Calculated properties

Compound  Case  Method  Remark  Oxygen-17 quadrupolar coupling C_Q [MHz]  Electric field gradient asymmetry parameter
a-In-Ga-O (cation ratio In:Ga = 3:1)  O atom (bonded to 2 In and 1 Ga; 3.24 Å from the defect) at an O vacancy (charge +2; the missing O was bonded to 3 In; nearest metals In at 2.3 Å, In at 2.5 Å, In at 2.6 Å, In at 2.6 Å and Ga at 3.5 Å)  r2SCAN meta-GGA  such values missed their lab check; a learned potential made the glass  5.44  0.40